Computed values

Q: What does PBE give for the (1 1 0) chalcopyrite GaAlP2 surface (9.6 Å film)?
A: The ionization potential is 5.56 eV.

Q: What does r2SCAN give for the (11-20) SiSn surface (P6_3mc) (8.5 Å film, hydrogen-capped)?
A: The ionization potential is 4.91 eV.